DFT (r2SCAN) run on In2O3:Ti (Ia-3, [Ti] = 9.5×10²⁰ cm⁻³, 3.12% of In sites), periodic neutral impurity centers of point group 2, first coordination shell of 6 O, pristine r2SCAN lattice vectors, non-SOC calculation (remark: not checked against measurements; another form is close in energy, and other methods may prefer it) finished: dopant scattering potential for electrons (rms matrix element times cell volume, between states 0.62 Å⁻¹ apart and 1.21 eV from the band edge) = 47 eV Å³
LAK on r2SCAN geometries run on SiGe (F-43m) with Pb on 6.25% of the Ge sites (1.5×10²¹ cm⁻³), ordered alloy, periodic array of neutral dopants, at the undoped r2SCAN lattice, no spin-orbit coupling (remark: not checked against measurements) finished: dopant scattering potential for electrons (rms matrix element times cell volume, between states 1.13 Å⁻¹ apart and 0.07 eV from the band edge) = 54 eV Å³